Computed values

Sb1 Sc1 Se1 Te2, sheet; PBEsol (remark: doubtful); E$_{vac}$ − E$_{VBM}$: 5.70 eV
Mo1 Se2, sheet; TPSS; E$_{vac}$ − E$_{VBM}$: 5.37 eV
S1 Se1 Zr1, sheet; PBEsol; E$_{vac}$ − E$_{VBM}$: 5.84 eV
In1 Se1, sheet; PBE0@PBE; E$_{vac}$ − E$_{VBM}$: 6.81 eV
WAsBr, sheet, +1% biaxial strain in its plane; PBEsol (remark: doubtful); E$_{vac}$ − E$_{VBM}$: 5.94 eV
Ga1 Se1, sheet, biaxially strained in plane by +1.5%; PBE0@PBE; E$_{vac}$ − E$_{VBM}$: 6.54 eV
Cl2 Co1, sheet, biaxially strained in plane by +1.2%; HSE06; E$_{vac}$ − E$_{VBM}$: 8.21 eV
GeSe, sheet, +0.75% biaxial strain in its plane; PBE; E$_{vac}$ − E$_{VBM}$: 4.68 eV
Se2 Sn1, sheet, in the SnS$_2$ lattice; PBE0@PBE; E$_{vac}$ − E$_{VBM}$: 6.30 eV
Cl3 Lu1, sheet; r²SCAN; E$_{vac}$ − E$_{VBM}$: 8.60 eV
Hf1 S1 Te1, sheet; PBE (remark: doubtful); E$_{vac}$ − E$_{VBM}$: 5.50 eV
ordered AlTe$_{0.5}$Se$_{0.5}$, sheet; r²SCAN (remark: doubtful); E$_{vac}$ − E$_{VBM}$: 5.59 eV
S1 Te1 W1, sheet; PBE (remark: doubtful); E$_{vac}$ − E$_{VBM}$: 4.29 eV
Bi1 La1 O1 S2, sheet, biaxially strained in plane by +2%; PBE; E$_{vac}$ − E$_{VBM}$: 5.40 eV
O5 S3 W4, sheet; PBE (remark: doubtful); E$_{vac}$ − E$_{VBM}$: 5.23 eV
Sb1 Sn1 Te4 Y1, sheet; revTPSS (remark: doubtful); E$_{vac}$ − E$_{VBM}$: 5.95 eV
CaH4MgO4, sheet, on the lattice of CaH4CdO4; PBE; E$_{vac}$ − E$_{VBM}$: 4.78 eV
Hf1 S1 Se1, sheet; PW91; E$_{vac}$ − E$_{VBM}$: 5.71 eV
S3 Sb1 Sc1, sheet; PBEsol (remark: doubtful); E$_{vac}$ − E$_{VBM}$: 5.48 eV
VSe2, sheet; PBE; E$_{vac}$ − E$_{VBM}$: 5.55 eV
Hf1 S1 Se5 Sn2, sheet; LDA; E$_{vac}$ − E$_{VBM}$: 6.00 eV
S6 Sn1 Zr2, sheet; WC; E$_{vac}$ − E$_{VBM}$: 6.58 eV
Br1 In2 Sb1, sheet, in the In$_2$SbCl lattice; vdW-DF-C09 (remark: doubtful); E$_{vac}$ − E$_{VBM}$: 4.08 eV
Cu1 I1, sheet, uniaxially strained in-plane by +3%, normal to a shortest lattice vector; PBEsol+D3(BJ); E$_{vac}$ − E$_{VBM}$: 4.63 eV
As2 Se3, sheet, biaxially strained in plane by +2.4%; PBE+D3; E$_{vac}$ − E$_{VBM}$: 5.55 eV
MoSSe, sheet; PBE (remark: doubtful); E$_{vac}$ − E$_{VBM}$: 5.29 eV
In1 Te1, sheet; HSE03; E$_{vac}$ − E$_{VBM}$: 5.73 eV
ordered W$_{0.5}$Mo$_{0.5}$SSe, sheet; HSE06; E$_{vac}$ − E$_{VBM}$: 5.86 eV
Ga1 S2 Tl1, sheet, biaxially strained in plane by +1%; HSE06@PBE (remark: doubtful); E$_{vac}$ − E$_{VBM}$: 7.18 eV
Se1 Te1 Ti1, sheet; r²SCAN (remark: doubtful); E$_{vac}$ − E$_{VBM}$: 5.37 eV
MoSeTe, sheet; r²SCAN (remark: doubtful); E$_{vac}$ − E$_{VBM}$: 4.95 eV
Mo3 S4 Se2, sheet, biaxially strained in plane by +1%; r²SCAN (remark: doubtful); E$_{vac}$ − E$_{VBM}$: 6.10 eV